Calculated properties

Ba2MoWO8 (space group #82); DFT-PBEsol; extraordinary minus ordinary refractive index 0.000
MgO (magnesium monoxide); DFT-PBEsol; extraordinary minus ordinary refractive index 0.000
K8Se3S (space group #221); DFT-PBEsol; extraordinary minus ordinary refractive index 0.000
KNa3O2 (space group Pn-3m); DFT-PBEsol; extraordinary minus ordinary refractive index 0.000
Sr3SnTe4 (space group #221); DFT-PBEsol; extraordinary minus ordinary refractive index 0.000
Li8SeS3 (space group #221); DFT-PBEsol; extraordinary minus ordinary refractive index 0.000